Computed values

crystal & symmetry & system & method & remark & result \\
\hline
Al3GaO6 & R-3, #148 & - & r²SCAN & - & energy relative to competing phases 13 meV atom⁻¹ \\
SrAs2O6 & P-31m & - & HSE & - & calculated band gap Eg 5.67 eV \\
ZrNi2ZnO5 & Pc, #7 & - & r2SCAN+U & - & max. atomic moment 1.67 μB; saturation magnetization 0.00 T; magnetic energy difference ΔE = E_other − EFM (lowest-energy other order) -74 meV per magnetic atom \\
RuSr3NaO6 & R-3c, #167 & - & r²SCAN & - & compression modulus 104 GPa \\
Pd7Cr3Ta2 & P-3m1, #164 & - & r²SCAN & - & G-modulus 75 GPa; E 198 GPa \\
CuPtMo2S6 & P3m1 & - & r2SCAN+rVV10 & the magnetic order is undecided & net spin moment 0.06 μ_B/atom \\
Ni3CuO4 & Cmmm, #65 & - & r2SCAN+U & the magnetic order is undecided & net spin moment 0.00 μ_B/atom \\
Sc2MnNiO6 & R3, #146 & - & r2SCAN+U & - & E_form -2.76 eV/atom \\
SrMn2As2 & Pnma & - & r²SCAN & - & V/N 22.5 Å³/atom \\
InAl2As3 & I-42d & - & r2SCAN+rVV10 & - & E_form -0.52 eV/atom \\
MgSnSb2 & P-42c & - & r2SCAN+rVV10 & - & crystallographic density Dx 4.68 g/cc; energy relative to competing phases 32 meV atom⁻¹; energy of cohesion 2.88 eV/atom \\
barium manganese arsenide & I4/mmm, #139 & (001)-oriented surface & r²SCAN & may be polar & surface energy σ 1.25 J/m2 \\
nickel pyrovanadate & P2_1/c, #14 & - & r2SCAN+U & the magnetic order is undecided & net spin moment 0.00 μ_B/atom \\
Ca3IrO6 & P21/c & - & r²SCAN & - & G-modulus 62 GPa; E 161 GPa \\
rhodium vanadate & P2/c, #13 & - & HSE & - & calculated smallest valence-to-conduction band separation at the same k-point 1.00 eV \\
Bi2Ga2CdSe & P6_3mc, #186 & - & r2SCAN+rVV10 & - & net spin moment 0.00 μ_B/atom \\
Sc3MgPtP5 & Cm & - & r2SCAN+rVV10 & - & E_form -1.12 eV/atom \\
Pd4MnH & Amm2, #38 & - & r²SCAN & - & E_form -0.29 eV/atom \\
InCuHf & F-43m, #216 & - & GGA-PBEsol & - & E_form -0.17 eV/atom \\
Pd5Te3 & C222_1, #20 & - & r2SCAN+rVV10 & - & net spin moment 0.00 μ_B/atom \\
CaRu2Se5 & Cmc21 & - & r²SCAN & - & crystallographic density Dx 6.55 g/cc; energy relative to competing phases 52 meV atom⁻¹; energy of cohesion 4.34 eV/atom \\
chromium antimonate & Pna2_1, #33 & - & r2SCAN+U & - & G-modulus 116 GPa; E 295 GPa \\
KTlBiF6 & P31c & - & r²SCAN & - & V/N 15.5 Å³/atom \\
Mg2MoSe3 & P1 & - & r2SCAN+rVV10 & - & calculated band gap Eg 0.61 eV \\
Ti2CaCN2 & P-3m1, #164 & (01-13)-oriented surface & r²SCAN & - & vacuum work function 2.53 eV \\
IrCo3FeTh & P-6m2, #187 & - & r²SCAN & - & max. atomic moment 2.93 μB; saturation magnetization 1.01 T; abs(P(EF)) 74 %; magnetic energy difference ΔE = E_other − EFM (lowest-energy other order) 64 meV per magnetic atom \\
CoMnF6 & C2/c & - & r2SCAN+U & - & compression modulus 29 GPa \\
NiFe3 & Fm-3m, #225 & - & r²SCAN & - & V/N 11.6 Å³/atom \\
Fe2Tb3Si3 & Cmcm, #63 & - & r²SCAN & - & V/N 19.0 Å³/atom \\
HfCoYN3 & Pmmn, #59 & - & r²SCAN & - & V/N 11.4 Å³/atom \\
Cr9Te & P-3m1, #164 & - & r2SCAN+rVV10 & - & crystallographic density Dx 6.54 g/cc; energy relative to competing phases 99 meV atom⁻¹; energy of cohesion 3.60 eV/atom; DOS at the Fermi level 0.42 per eV per atom \\
ScGa5As & I-4m2 & - & r²SCAN & - & E_form -0.34 eV/atom \\